Simulation summary

crystal & case & theory & remark & result \\
\hline
pristine α-Al2O3(0001) & surface Al atom (bonded to 3 O, and to F of the adsorbate; 0.2 Å above the adsorbate-free surface's top heavy atom) beside intact adsorbed CH2F2, at a coverage of 0.73/nm² & PBEsol ΔSCF on r2SCAN+rVV10 geometries & its lab check passed, but had no case like this & ΔBE(Al 2p3/2) vs. the substrate peak 0.37 eV \\
(0001)-oriented AlN with three-quarters of a monolayer of fluorine atoms, referenced to the topmost aluminum layer & surface Al atom (bonded to 3 N; 2.0 Å below the adsorbate-free surface's top heavy atom) beside intact adsorbed MoO2Cl2, at a coverage of 1.00/nm² & r2SCAN ΔSCF on r2SCAN+rVV10 geometries & its lab check passed, but had no case like this; the slab has an unscreened polarization field; the slab's own field lowers the top's lines by roughly 0.55 eV against the substrate's; a bond of the surface opens & ΔBE(Al 2p3/2) vs. the substrate peak 0.70 eV; Al 2p3/2 XPS shift due to initial-state effects, measured from the substrate's own peak 0.52 eV \\